First-principles data

- Cu2AlGaSe2Te2 (C2): GGA-PBEsol calculated VBM–CBM gap 0.41 eV
- In3Ga2P5 (C2), As substituting for P (site 1 of 3), 1 in 15: PET-OMAD-S (machine-learned potential) substitution energy E_sub 0.10 eV
- Cu2InBSe4 (No. 82), selenium-site bromine (BrSe), 1/20 substitution: HSE (remark: doubtful: a hybrid seldom loses a moment, so this one has probably kept a false state from its start) calculated widest DOS gap near the Fermi level E_F 1.613 eV, calculated energy gap between occupied and unoccupied states 0.000 eV, total spin magnetic moment of the cell 0.000 Bohr magnetons, largest atomic spin magnetic moment 0.000 Bohr magnetons
- ilmenite CdSnO3, tin-site silver (AgSn), dopant: Ag, 12.5%: optB86b-vdW total spin magnetic moment of the cell 0.999 Bohr magnetons, largest atomic spin magnetic moment 0.315 Bohr magnetons
- Cd6HgTe7 (P1), neutral Cd vacancy (site 1 of 6), 28-atom cell, from the pure elements: LDA formation energy E_f 2.21 eV
- La4Ni3Pb4 (R3): HSE electronic density of states near the Fermi level (within about 0.4 eV) 0.531 states/eV per atom
- Cs2VF4 (No. 139): r²SCAN (remark: not the ground state) mean atomic volume 19.1 Å3/atom
- L10 VRh, vanadium-site silver (Ag_V), 1/16 substitution: LDA electronic density of states near the Fermi level (within about 0.4 eV) 1.112 states/eV per atom